First-principles data

crystal; symmetry; functional; remark; energy of formation [eV/atom]
NbSiC2; R3m, #160; r²SCAN-L; -; 0.05
VRe; Imma, #74; SOGGA; -; -0.33
Zn6Se5Te; P-3m1, #164; r2SCAN; -; -0.47
CuInSi2O6; R3, #146; PBEsol; -; -2.01
Ti3TaCu3; R3m, #160; r2SCAN; -; 0.14
AlSiO3; P-31m, #162; SCAN; doubtful: it includes the strain energy of another functional's geometry; -3.03
MgZrRuRh; P-43m; BEEF-vdW; doubtful: it includes the strain energy of another functional's geometry; -0.58
C18H15BrF3NO; P1, #1; r²SCAN+rVV10; doubtful: it includes the strain energy of another functional's geometry; -0.29
BaCaZnP2; Cmc21, #36; r2SCAN; -; -1.15
CrPt4; I4/m, #87; PBEsol; not the ground state; -0.14
Nb5CoSi2; P-4m2; r2SCAN; -; -0.34
ZnIr2Ge; Fm-3m, #225; WC; -; -0.19
VCoGe; Pnma, #62; MACE-MPA-0 (machine-learned potential); -; -0.31
Ag2Cu4Ni3Sn3; P3m1, #156; PBEsol; -; -0.03
Sc2Co2Al; Immm; vdW-DF-cx; -; -0.49
Mn7Co; I4/mmm, #139; PBEsol; -; -0.03
Y2Cr2C3; C2/m, #12; r2SCAN; -; -0.40
VPd2Cu; Fmmm; PBEsol; doubtful: it relaxed to a cell whose proportions differ from the given one's by over 8%; -0.22
Cd7HgS7Se; R3m; r²SCAN-L; doubtful: it includes the strain energy of another functional's geometry; -0.70
SrLaVO4; Fmm2; r2SCAN; -; -3.22
NbVRh6; P-6m2, #187; MACE-MPA-0 (machine-learned potential); -; -0.42
Au4Cu2Li3; C2/m; HSE06; -; -0.33
V4Mo3; I4/mmm, #139; PET-OMAD-S (machine-learned potential); -; -0.10
WCrCo; Imma, #74; r2SCAN; -; 0.19